PET-OMat-S (machine-learned potential) predicts that a two-dimensional structure of ordered ZrS$_{0.25}$Se$_{1.75}$ (strained +3% along both in-plane axes) has an energy relative to the unstrained cell of 16.35 meV/atom and a mean in-plane stress, positive in tension of 1.994 N/m.
EAM (force field) gives orthorhombic Fe$_{2}$Co$_{3}$Au$_{3}$ (No. 47) a volume of 13.4 Å³ per atom.